- KGeP [P63mc]: HSE06 calculated minimum direct energy gap 1.62 eV, calculated E_g^SOC 1.35 eV
- BeAg₂GeSe₄ [I4̄, #82]: HSE06 calculated minimum direct energy gap 1.74 eV, calculated E_g^SOC 1.68 eV, mass per unit volume 5.51 g/cm3, energy relative to competing phases 0 meV atom⁻¹
- Zn₂HgMg₂Se₅ [I4̄m2, #119]: HSE06 calculated minimum direct energy gap 1.88 eV, calculated E_g^SOC 1.76 eV
- Sc₃YO₆ [P2₁/m, #11]: HSE06 calculated minimum direct energy gap 4.29 eV, calculated E_g^SOC 4.29 eV, mass per unit volume 4.63 g/cm3, energy relative to competing phases 58 meV atom⁻¹